First-principles data

Crystal, Case, Method, Net spin on all the Ge atoms [electrons], Net spin on all the N atoms [electrons], Net spin on all the Si atoms [electrons]
Ge (germanium), "Si-N pair (Si_Ge–N_Ge), experimental lattice parameters, q = 0, S = 1/2, approximately Cs symmetry", PBEsol on HSE06 geometries, 0.92, 0.07, 0.02